First-principles data

We ran r²SCAN on Cu at the Σ3 (112)[1-10] symmetric tilt grain boundary of bcc Mo (substituting on the most open Mo site, one solute atom per 0.73 nm²) (remark: this method missed its lab check) and found that its segregation energy from a substitutional site in bulk Mo (negative if bound) is -0.05 eV. We ran PBE0-D3(BJ)//ωB97X-D3(BJ) on the reaction of SiHCl₃ with Si₂Cl₆ to form SiHCl₂SiCl₃ and SiCl₄ in the gas phase (remark: not checked against measurements) and found that its reaction enthalpy at 298 K is 8.3 kJ/mol. When an O atom (bonded to C, and to Ge of the surface) of intact adsorbed acetic acid on adsorbate-free Ge(100) with buckled Ge-Ge dimers in a p(2×2) arrangement (coverage 0.78 per nm²) is calculated with r2SCAN ΔSCF on r2SCAN+rVV10 geometries (remark: not checked against measurements), the initial-state part of the O 1s shift (relative to O bonded to C in gaseous AcOH) is 2.47 eV. When the reaction Mo(cht)(CO)3 → C10H7MoO3* + H* (by C-H scission; Mo(cht)(CO)3 = tricarbonyl(cycloheptatriene)molybdenum) at a full inhibitor layer of acetic acid (bound by AcOH → C2H3O2* + ½ H2; 7.4 per nm²) on bare W(110) (1.48 nm² cell) is calculated with r2SCAN+rVV10 (remark: not checked against measurements; from a constrained structure, not a true saddle; the inhibitors move aside, over an unknown barrier), the transition-state energy (relative to the separated reactants) is 6.60 eV, the activation barrier (from the adsorbed state) is 7.27 eV and the shift of the transition-state energy by the inhibitor (inhibited less uninhibited surface, each at its best site) is 12.71 eV. When the reaction Co(iPr-dad)2(g) + SiH3CH3(g) → CoSi(s) + 2 CH3CH(CH3)NCCHNC(CH3)CH3(g) + 1/2 C2H4(g) + 4 H2(g) (iPr-dad: 1,4-diisopropyl-1,4-diazabutadiene) is calculated with optB88-vdW//rev-vdW-DF2 (remark: this method missed its lab check, putting depositions too far uphill), the electronic reaction energy is 3.58 eV, the reaction free energy with each gas at 1 bar (200 °C) is -0.28 eV, the reaction free energy with each gas at 1 bar (300 °C) is -0.94 eV and the reaction free energy with each gas at 1 bar (400 °C) is -1.61 eV. When the reaction PH3(g) → PH2* + H* (dissociative adsorption) at the two atoms of one dimer (bare Si and bare Si) on bare Si(001)-2×1 surface with one C atom buried just below the reaction site (2.36 nm² cell) is calculated with rev-vdW-DF2//r2SCAN+rVV10 (remark: not checked against measurements; the adsorbed state is at another site), the adsorption energy before reaction (negative if bound) is -1.09 eV. When a La atom occupying a Hf lattice site in ordered Hf₀.₅Zr₀.₅O₂ (Pc) (polar orthorhombic phase, Hf and Zr in alternate (001) planes, charge 0, spin 1/2, about C1 symmetry, nucleus: O with 2 Hf at 2.05 to 2.13 Å and 1 Zr at 2.17 Å, 2.7 Å from the atom with the most spin) is calculated with DD-PBE0 on HSE06 geometries (remark: a lower, rearranged state exists; the defect's images may have set the spin's place), the isotropic ¹⁷O hyperfine coupling a is -5.45 MHz, the axial ¹⁷O hyperfine coupling b (A∥ = a + 2b) is -6.56 MHz, the quadrupole coupling eQVzz/h of ¹⁷O is 1.03 MHz and the net spin on the atom (in its Voronoi cell) is 0.037 electrons. When adsorbed cyclo[CH₂CH₂CH₂CH₂CHCH] on the Si-terminated Mo₃Si(110) surface is calculated with optB88-vdW//rev-vdW-DF2 (remark: the same calculation in rev-vdW-DF2 missed its lab check on binding energies), the harmonic free energy of adsorption at 10 Pa (200 °C) is 0.51 eV, the harmonic free energy of adsorption at 10 Pa (300 °C) is 0.76 eV and the harmonic free energy of adsorption at 10 Pa (400 °C) is 0.99 eV.